Q: What does GGA-PBEsol give for GaIn$_{2}$ScO$_{6}$ in R3, rhombohedral?
A: The enthalpy of formation is -2.30 eV per atom.

Task: estimate the r²SCAN result for TiGeSi in C2/c, monoclinic.
Answer: enthalpy of formation -0.44 eV per atom

Task: estimate the PET-OMAD-S (machine-learned potential) result for In$_{3}$P$_{2}$As in Imm2, orthorhombic.
Answer: enthalpy of formation -0.20 eV per atom

Q: What does r²SCAN give for Sn$_{2}$S$_{3}$Te in P2$_{1}$/m, monoclinic (remark: doubtful: it includes the strain energy of another functional's geometry)?
A: The enthalpy of formation is -0.35 eV per atom.

Task: estimate the GGA-PBEsol result for NiPdGeSi in Pmm2, orthorhombic.
Answer: enthalpy of formation -0.41 eV per atom

Q: What does GGA-PBE give for Pt$_{2}$Ni$_{2}$GeSi$_{3}$ in Pm, monoclinic?
A: The enthalpy of formation is -0.51 eV per atom.

Q: What does PET-OMat-S (machine-learned potential) give for PbBa in Cmcm, orthorhombic?
A: The enthalpy of formation is -0.59 eV per atom.
As measured, PbBa (Cmcm) has a formation enthalpy of -150 kJ/mol.

Task: estimate the r²SCAN result for an atomically thin sheet of GeSb$_{2}$Te$_{4}$ in R3m, rhombohedral (1 layer) (remark: doubtful: it includes the strain energy of another functional's geometry).
Answer: enthalpy of formation -0.08 eV per atom